At the r²SCAN level, SrCu3As2 (space group C2/m, no. 12) shows a formation energy from the elements of -0.50 eV per atom.
At the r²SCAN level, Ag2Au8Zn3 (space group Cmmm, no. 65) shows an absorption cross section per particle volume (C_abs/V) for a small sphere immersed in water, 400 to 700 nm of 26 μm²/μm³ and an absorption cross section per particle volume (C_abs/V) for a small sphere immersed in water, 700 to 1350 nm of 2.4 μm²/μm³.